DFT results

## monoclinic AsF9Pb (C2/c)
an optimally tuned hybrid (PBE-based) results
tuned share of exact exchange at short range: 43.3 %
spread of the Wannier function that it's tuned on: 0.52 Å²

## cubic Ac2O7Sn2 (Fd-3m)
an optimally tuned hybrid (PBE-based) results
tuned share of exact exchange at short range: 24.3 %
spread of the Wannier function that it's tuned on: 1.20 Å²